DFT results

Calculations on the reaction Ir(MeCp)* + H* → Ir* + MeCpH* on Ir(111) (MeCpH: 1-methylcyclopentadiene) with r2SCAN+rVV10//rev-vdW-DF2 (remark: the same calculation in rev-vdW-DF2 missed its lab check; the saddle is only one stage's, and another may be higher; a much lower path may exist; DFT didn't follow the whole path) yield a transition-state energy relative to the separately adsorbed reactants of 2.06 eV.
Calculations on the reaction CCHCHCHC* + O* → CCHCHCC* + OH* on Rh(211) with rev-vdW-DF2 (remark: this method missed its lab check) yield a transition-state energy relative to the separately adsorbed reactants of 1.58 eV.
Calculations on the reaction MoOCl4* + Si* → MoOCl3* + SiCl* on Si-terminated tetragonal MoSi2(112) precovered with 16.9 Si per nm² (1.24 nm² cell) with RPBE//rev-vdW-DF2 (remark: the surface itself rearranges; the layer rearranges into a lower form than its reference; the layer has a lower arrangement that the search missed; the barrier may be too high, as the path starts above the reactants' lowest state; the barrier may be too low, as DFT didn't follow the whole path; DFT didn't follow the whole path) yield a transition-state energy relative to the separately adsorbed reactants of 1.16 eV.
Calculations on the reaction CCCHCCHO* + O* → CCCHCCO* + OH* on Cu(111) with rev-vdW-DF2 (remark: this method missed its lab check) yield a transition-state energy relative to the separately adsorbed reactants of 1.24 eV.
With r2SCAN+rVV10//rev-vdW-DF2, we obtain for Ti(CH₃)₂* + H* -> Ti(CH₃)* + CH₄* on N/Ti-terminated TiN (100) (remark: the same calculation in rev-vdW-DF2 missed its lab check; a lower minimum lies just before the saddle; only an estimate, as no saddle converged) a transition-state energy relative to the separately adsorbed reactants of 0.66 eV.
With RPBE//rev-vdW-DF2, we obtain for the reaction MoH2Cp2* + O* → MoH2(Cp)* + cyclo[CH(O)CHCHCHCH]* on Mo(321) (remark: only an estimate, as no saddle converged) a transition-state energy relative to the separately adsorbed reactants of 2.63 eV.
With optB88-vdW//rev-vdW-DF2, we obtain for the reaction SiH4* + Cl* → SiH3* + HCl* on Co/Si-terminated CoSi(100) precovered with 8.5 Cl per nm² (1.17 nm² cell) (remark: the same calculation in rev-vdW-DF2 missed its lab check on clean surfaces' barriers; the surface itself rearranges; the layer rearranges into a higher form than its reference, and a lower one may exist; the barrier may be too high, as the path starts above the reactants' lowest state) a transition-state energy relative to the separately adsorbed reactants of 2.30 eV.
With r2SCAN+rVV10//rev-vdW-DF2, we obtain for the reaction NH2* + O* → NH* + OH* on Ru/Si-terminated CsCl-type RuSi(110) (remark: the same calculation in rev-vdW-DF2 missed its lab check; a lower minimum lies just before the saddle) a transition-state energy relative to the separately adsorbed reactants of 0.66 eV.
Calculations on the surface reaction TiCpCl3(ads) + AlH₃(ads) → TiCpCl2(ads) + AlH₃Cl(ads) on Al-terminated γ-TiAl(110) with rev-vdW-DF2 (remark: this method missed its lab check; the path may rise further; only an estimate, as no saddle converged; further bonds break past the saddle) yield a transition-state energy relative to the separately adsorbed reactants of 0.35 eV.
Calculations on the step in which adsorbed AlH(CH₃)₂ and adsorbed IrCl(CO)₃ react to give adsorbed AlH(CH₃)₂Cl and adsorbed Ir(CO)₃ on Al/Ir-terminated IrAl(110) with RPBE//rev-vdW-DF2 (remark: a bond is so stretched that an adsorbate may be little more than its pieces; the barrier may be far too high, as the path may not begin at the reactant's lowest pose; only an estimate, as no saddle converged) yield a transition-state energy relative to the separately adsorbed reactants of 0.72 eV.
Calculations on the CH₃N(CH₃)CH₂CHN(CH₃)CH₃ + O → CH₃N(CH₃)CH₂CN(CH₃)CH₃ + OH reaction with all species adsorbed on Ni(111) with rev-vdW-DF2 (remark: this method missed its lab check) yield a transition-state energy relative to the separately adsorbed reactants of 1.27 eV.
With RPBE//rev-vdW-DF2, we obtain for the reaction CuCl* + H* → Cu* + HCl* on Al-terminated θ-CuAl2(001) (remark: a lower minimum lies just before the saddle) a transition-state energy relative to the separately adsorbed reactants of 1.41 eV.